Simulation summary

According to DFT (PBEsol), hexagonal NiTe has a DOS within ~0.2 eV of E_F of 0.619 states/eV per atom. According to r2SCAN meta-GGA, 6R-TaS₂ (space group R3m) has a DOS within ~0.2 eV of E_F of 0.524 states/eV per atom. According to DFT (PBE), a (100) surface slab of Pd₂GaSb (ca. 7 Å thick, in the ordered crystal's own setting) has a DOS within ~0.2 eV of E_F of 0.446 states/eV per atom. According to DFT-LDA, InGaNSb (space group Cm) (remark: doubtful) has a DOS within ~0.2 eV of E_F of 0.258 states/eV per atom.